## IrNi<sub>3</sub>Ge<sub>2</sub>Si<sub>2</sub> (#38)
r2SCAN results
density of states N(E) averaged over approximately E<sub>F</sub> ± 0.2 eV: 0.176 states/eV per atom